{"formula": "ordered GaAs0.4Sb0.6", "sg": "Cm, monoclinic", "case": "Sb-site Sn (site 2 of 3), substituted fraction x = 1/9", "xc": "PBEsol", "a [Å]": 7.277, "lattice parameter b [Å]": 4.226, "unit-cell parameter c [Å]": 17.32, "⟨d_NN⟩ (dopant site, 4-fold coordination) [Å]": 2.585, "volume change per atom [%]": -0.140}
{"formula": "ordered Ta0.5Nb0.5WMo", "sg": "Amm2, orthorhombic", "xc": "PBEsol", "a [Å]": 3.172, "lattice parameter b [Å]": 4.517, "unit-cell parameter c [Å]": 13.45, "volumetric mass density [g/cm³]": 14.37, "mean NN distance [Å]": 2.712, "min. internuclear distance [Å]": 2.689}
{"formula": "Li4AgCuBi2", "sg": "R3m, rhombohedral", "case": "Bi-site Sn (next to 3 Ag, 1 Cu and 10 Li), x_Sn = 25%", "xc": "PBEsol", "a [Å]": 4.602, "unit-cell parameter c [Å]": 22.65, "⟨d_NN⟩ (dopant site, 14-fold coordination) [Å]": 2.966, "volume change per atom [%]": -2.862}
{"formula": "Hf5C2N3", "sg": "C2/m", "xc": "PBE", "a [Å]": 5.635, "lattice parameter b [Å]": 3.251, "unit-cell parameter c [Å]": 13.36}
{"formula": "Fe2PAsSe6", "sg": "Cm, monoclinic", "xc": "rev-vdW-DF2", "a [Å]": 6.238, "lattice parameter b [Å]": 10.81, "volumetric mass density [g/cm³]": 5.578, "mean NN distance [Å]": 2.326, "conventional unit-cell parameter β [°]": 109.5, "mean spacing of neighbouring layers [Å]": 6.103}
{"formula": "Zr2Ir", "sg": "I4/mcm", "xc": "PBEsol", "a [Å]": 6.463, "unit-cell parameter c [Å]": 5.657, "volumetric mass density [g/cm³]": 10.53, "mean NN distance [Å]": 2.786, "min. internuclear distance [Å]": 2.786, "experiment": "a = 6.51, c = 5.62 Å (C16)"}
{"formula": "TiMoS2Se2", "sg": "P3m1, trigonal", "xc": "PBE+D3(BJ)", "a [Å]": 3.285, "unit-cell parameter c [Å]": 12.18}
{"formula": "PtNiSi2", "sg": "Pmc21", "case": "Cu substituting for Ni, 1 in 8", "xc": "PBE", "a [Å]": 3.497, "lattice parameter b [Å]": 5.863, "unit-cell parameter c [Å]": 5.411, "⟨d_NN⟩ (dopant site, 10-fold coordination) [Å]": 2.580, "volume change per atom [%]": 0.730}
{"formula": "hcp Sr", "sg": "P63/mmc", "xc": "PBEsol", "a [Å]": 4.181, "unit-cell parameter c [Å]": 6.912, "volumetric mass density [g/cm³]": 2.780, "mean NN distance [Å]": 4.181, "mean interatomic distance between strontium and its 12 nearest neighbouring atoms [Å]": 4.199, "experiment": "a = 4.32, c = 7.06 Å (β, hcp), density 2.55 g/cm³ (hcp, 521 K, X-ray)"}
{"formula": "ordered W0.125Mo0.875N", "sg": "Pmm2, orthorhombic", "case": "N-site P (site 3 of 4), x_P = 6.25%", "xc": "r2SCAN", "a [Å]": 2.877, "lattice parameter b [Å]": 11.51, "unit-cell parameter c [Å]": 4.984, "⟨d_NN⟩ (dopant site, 6-fold coordination) [Å]": 2.308, "volume change per atom [%]": 3.018}
{"formula": "ε-TaN", "sg": "P-62m, hexagonal", "xc": "PBEsol", "a [Å]": 5.184, "unit-cell parameter c [Å]": 2.898, "experiment": "a = 5.191, c = 2.906 Å (ε, hexagonal)"}
{"formula": "YScTa2O8", "sg": "P2, monoclinic", "xc": "r2SCAN", "a [Å]": 4.967, "lattice parameter b [Å]": 5.676, "unit-cell parameter c [Å]": 5.190}
{"formula": "B2CTe", "sg": "R3m, rhombohedral", "case": "Te-site As, x_As = 25%", "xc": "rev-vdW-DF2", "a [Å]": 3.042, "⟨d_NN⟩ (dopant site, 3-fold coordination) [Å]": 2.030, "volume change per atom [%]": -3.158}
{"formula": "PdNi3GeSi", "sg": "P21/m, monoclinic", "xc": "PBE", "a [Å]": 5.063, "lattice parameter b [Å]": 3.749, "unit-cell parameter c [Å]": 7.847, "volumetric mass density [g/cm³]": 8.545, "mean NN distance [Å]": 2.372, "conventional unit-cell parameter β [°]": 90.94}
{"formula": "Sn3N4", "sg": "I41/amd", "xc": "r2SCAN", "a [Å]": 6.397, "unit-cell parameter c [Å]": 9.045}
{"formula": "HfNbAlC", "sg": "P-3m1", "case": "Ti substituting for Hf, 1 in 8", "xc": "PBEsol", "a [Å]": 3.159, "unit-cell parameter c [Å]": 14.03, "⟨d_NN⟩ (dopant site, 3-fold coordination) [Å]": 2.124, "volume change per atom [%]": -1.047}
{"formula": "fluorite-type PtAl2", "case": "Al-site In, substituted fraction x = 1/16", "xc": "PBEsol", "a [Å]": 5.930, "⟨d_NN⟩ (dopant site, 4-fold coordination) [Å]": 2.652, "volume change per atom [%]": 1.731}
{"formula": "ordered In0.5AlGa0.5O3", "sg": "Cm, monoclinic", "xc": "PBE", "a [Å]": 12.63, "lattice parameter b [Å]": 3.111, "unit-cell parameter c [Å]": 5.890, "volumetric mass density [g/cm³]": 4.912, "mean NN distance [Å]": 1.840, "mean interatomic distance between gallium and its 4 nearest neighbouring atoms [Å]": 2.025}
{"formula": "MnP2O6", "sg": "P-31m, trigonal", "xc": "PBEsol", "a [Å]": 4.526, "unit-cell parameter c [Å]": 4.688}
{"formula": "SrAg2Ge2", "sg": "I4/mmm", "xc": "r2SCAN", "a [Å]": 4.458, "unit-cell parameter c [Å]": 10.81, "experiment": "a = 4.45, c = 10.85 Å (ThCr2Si2 type)"}
{"formula": "KLaO2", "sg": "R-3m, rhombohedral", "case": "La-site Y, substituted fraction x = 1/7", "xc": "PBEsol", "a [Å]": 3.653, "unit-cell parameter c [Å]": 18.53, "⟨d_NN⟩ (dopant site, 6-fold coordination) [Å]": 2.320, "volume change per atom [%]": -1.939}
{"formula": "RhCo", "sg": "R-3m, rhombohedral", "case": "Rh-site Au, substituted fraction x = 1/16", "xc": "PBE", "a [Å]": 2.653, "unit-cell parameter c [Å]": 12.77, "⟨d_NN⟩ (dopant site, 12-fold coordination) [Å]": 2.681, "volume change per atom [%]": 0.968}
{"formula": "Cs3Rb3Cl3IBr2", "sg": "Cmm2, orthorhombic", "xc": "PBEsol", "a [Å]": 5.816, "lattice parameter b [Å]": 17.47, "unit-cell parameter c [Å]": 8.280}
{"formula": "ordered SnS1.5Se0.5", "sg": "P3m1, trigonal", "case": "S-site Bi (site 2 of 6), x_Bi = 5.56%", "xc": "PBE+D3(BJ)", "a [Å]": 3.732, "unit-cell parameter c [Å]": 23.45, "⟨d_NN⟩ (dopant site, 3-fold coordination) [Å]": 3.048, "volume change per atom [%]": 0.995}